Simulation summary

MoW₈Ir₃Pt₃Al₉ (P1, triclinic)
functional: r2SCAN+SOC
remark: doubtful: it includes the strain energy of another functional's geometry
energy of mixing from Mo3IrPtAl3 and W3IrPtAl3 in the P3 structure: 0.835 meV/atom